Calculated properties

AlB$_8$Hf$_3$ (space group P6/mmm) by DFT (LDA) → incompressibility 246 GPa
HgTeO3 (space group P-1), (1-10) surface by DFT (r2SCAN) → surface energy 0.29 J/m2